{"compound": "amorphous In-Ga-Zn-O (In:Ga:Zn = 10:1:1)", "system": "In atom (bonded to 6 O at 2.10 to 2.41 Å), quenched sample no. 3, free of defects", "method": "LAK on r2SCAN geometries", "remark": "such values missed their lab check, which had only other elements; a learned potential made the glass", "¹¹⁵In NQCC (C_Q) [MHz]": 233}
{"compound": "bare anatase TiO2(101)", "system": "ordered monolayer of the phosphonic acid C12H27O3P (R-PO(OH)2 → RPO3H* + H*, R = dodecyl, H* on a surface anion)", "method": "rev-vdW-DF2", "remark": "this kind of calculation missed its lab check; at one density or more, protons moved, so the layer isn't quite the equation's product", "grafting density giving the lowest per-molecule energy (of 2.58, 3.45 and 5.17) [molecules/nm²]": 2.58}
{"compound": "non-crystalline HfO2 with 6.7 surface OH groups per square nanometer", "system": "reaction O-H* + HfCp2Me2 → O-Hf(C5H5)Me2* + CpH (HfCp2Me2 = bis(cyclopentadienyl)dimethylhafnium) at a full inhibitor layer of trimethoxy(propyl)silane (bound by Si(nPr)(OMe)3 + H* → SiC5H13O2* + CH4O; 2.5 per nm²), 1.19 nm² supercell, gas pressure 10 Pa", "method": "transition-state theory on optB88-vdW//r2SCAN+rVV10", "remark": "not checked against measurements; from a constrained structure, not a true saddle; one patch of a glass that a learned potential made; other bonds change too; the final products' energy is unknown; with estimated vibrations", "log₁₀ of the net reaction rate per surface site (s⁻¹) at 150 °C, side reactions ignored": -39.9, "log₁₀ of the net reaction rate per surface site (s⁻¹) at 250 °C, side reactions ignored": -32.8, "log₁₀ of the net reaction rate per surface site (s⁻¹) at 350 °C, side reactions ignored": -28.0}
{"compound": "wurtzite Zn0.67Mg0.33O with 8.33% Sr on the cation sublattice", "system": "zero pressure, one Zn28Mg16Sr4O48 SQS", "method": "r2SCAN+rVV10", "remark": "not checked against measurements", "kt^2 [%]": 15.8}
{"compound": "amorphous Al2O3 with 7.2 OH per nm²", "system": "reaction O-H* + MoO2Cl2 → O-MoO2Cl* + HCl at a full inhibitor layer of (dimethylamino)trimethylsilane (bound by SiMe3(NMe2) + H* → SiC3H9* + C2H7N; 2.7 per nm²), less one molecule per cell,, 1.11 nm² cell", "method": "r2SCAN+rVV10", "remark": "not checked against measurements; one patch of a glass that a learned potential made; the slab has a lower form", "ETS − E(separated reactants) [eV]": -0.73, "activation barrier from the adsorbed state [eV]": 0.72, "adsorbed-product state energy with respect to the isolated reactants [eV]": -1.03, "reaction energy from the separated reactants to the separated products [eV]": -0.76}
{"compound": "reaction Sc(cyclo[CCHCHCHCH])* → Sc* + cyclo[CCHCHCHCH]* on Al/Sc-terminated Al3Sc(111) precovered with 13.8 Al per nm²", "system": "periodic surface cell of 1.16 square nanometres", "method": "r2SCAN+rVV10//rev-vdW-DF2", "remark": "the same calculation in rev-vdW-DF2 missed its lab check on clean surfaces' barriers; the surface itself rearranges; DFT didn't follow the whole path", "activation energy from the adsorbed reactant [eV]": 2.50}
{"compound": "ordered Sc0.125Al0.875N", "space_group": "Cm, monoclinic", "system": "Sc-site Hf, ordered phase of the alloy", "method": "r2SCAN with HSE06 band edges + a polaron self-interaction correction", "remark": "such peaks were too low in GaN; this method missed its lab check on levels", "emission peak energy for radiative hole capture in charge state 0 [eV]": 4.12}
{"compound": "WF6 adsorbed on 4H-SiC(0001), with one H on each top Si atom", "system": "coverage 1.02 per nm², intact", "method": "r2SCAN+rVV10", "remark": "not checked against measurements", "adsorption energy, defined as E(adsorbate/surface) − E(surface) − E(free adsorbate) [eV]": -0.22}
{"compound": "t-phase Hf0.5Zr0.5O2 (P42/nmc) with 18.8% Er (cation-site basis) and 4.69% compensating O vacancies (O-site basis)", "system": "zero pressure, one Hf13Zr13Er6O61 SQS", "method": "HSE06 on r2SCAN+rVV10 geometries", "remark": "the same calculation in r2SCAN+rVV10 missed its lab check; the polar phase is strongly distorted; a more distorted form of the stress-free polar phase is lower; the tetragonal cell is distorted, and is tetragonal only on average; nearer to cubic than to tetragonal", "energy relative to the polar o-phase (Pca2_1) [meV per formula unit]": -66.9}
{"compound": "pristine rhodium (111) substrate", "system": "Si atom (bonded to 2 Cl, and to 3 Rh of the surface) of intact adsorbed SiCl2, surface coverage 1.01 nm⁻²", "method": "r2SCAN ΔSCF on r2SCAN+rVV10 geometries", "remark": "its lab check passed, but had no case like this; at best metastable, as a reacted form is lower", "Si 2p3/2 binding energy (referenced to the Fermi level, calibrated to one measured line) [eV]": 100.29}
{"compound": "gaseous Cu(acac)", "system": "acac: acetylacetonate", "method": "ωB97X-D3(BJ)", "permanent dipole moment [D]": 0.51}
{"compound": "decomposition of adsorbed Si(CH3)2 to adsorbed SiCH3 and adsorbed CH3 on the Ni(111) surface", "method": "optB88-vdW//rev-vdW-DF2", "remark": "the same calculation in rev-vdW-DF2 missed its lab check", "activation energy from the adsorbed reactant [eV]": 0.54}
{"compound": "clean amorphous InGaZnO4 surface", "system": "surface Zn atom (bonded to 3 O, and to N of the adsorbate; 1.4 Å below the adsorbate-free surface's top heavy atom) beside intact adsorbed Ta(NMe2)5, surface coverage 0.86 nm⁻²", "method": "r2SCAN+rVV10", "remark": "one small patch, and a learned potential made the glass; partly dissociated, with a bond stretched by over 18%; at best metastable, as a reacted form is lower; a bond of the surface opens", "minimum Zn–O bond length [angstrom]": 1.95, "longest Zn–O bond [angstrom]": 2.12, "bond length between surface Zn and adsorbate N [angstrom]": 1.99}
{"compound": "amorphous In-Ga-Zn oxide (In:Ga:Zn = 5:1:6)", "system": "O atom (bonded to 1 In and 3 Zn; 2.70 Å from the defect) at interstitial H (charge -1; as a hydroxyl; nearest metals Zn at 2.4 Å, Zn at 2.5 Å, In at 2.6 Å, In at 2.6 Å and In at 3.1 Å)", "method": "HSE06 on r2SCAN geometries", "remark": "such values missed their lab check; a learned potential made the glass; it may ionize in a larger cell; metals trap two of the electrons, and in HSE06 such forms are almost never as stable as charge +1; includes a lasting rearrangement of the glass", "¹⁷O NMR quadrupolar coupling parameter C_Q [MHz]": -2.03}
{"compound": "mixed NH2- and H-terminated Si(100)-(2×1), one of each on every dimer, NH2 all on one side of the dimer row", "system": "reaction N-H* + Hf(NEtMe)4 → N-Hf(NEtMe)3* + HNEtMe (first ligand exchange), 1.18 nm² simulation cell", "method": "RPBE//r2SCAN+rVV10", "remark": "r2SCAN+rVV10 missed its lab check on barriers; crowded by its periodic images", "activation energy from the adsorbed state [eV]": 0.75, "saddle-point energy relative to the separated reactants [eV]": 1.57, "barrier for the back reaction of the adsorbed products [eV]": 0.41}
{"compound": "hydroxylated wurtzite ZnO(0001), with 5.6 bridging OH per nm²", "system": "C atom (in C2H5S; bonded to 2 H, C and S) of reacted EtSH (split into C2H5S (on Zn) and H (on O)), coverage 0.92 per nm²", "method": "PBEsol ΔSCF on r2SCAN+rVV10 geometries", "remark": "not checked against measurements; the slab has an unscreened polarization field; other products may be lower", "core-level C 1s binding-energy shift (relative to C bonded to 2 H, C and S in gaseous EtSH) [eV]": -2.71}